## 8-formula-unit SrTiO₃ perovskite supercell with 4 Ca substituted for Sr, one quasi-random cell, (001) film at +3% biaxial strain, space group Pm
DFT (PBEsol) results
remark: not checked against measurements; for one orientation of the dopants
mean in-plane stress σ∥ (tension positive): 4.6 GPa